First-principles data

interstitial F transport along the Σ5 (310)[001] symmetric tilt grain boundary of CsCl-prototype RhAl / RPBE (remark: not checked against measurements) / energy of the defect at the boundary minus that of the same defect in bulk RhAl -2.82 eV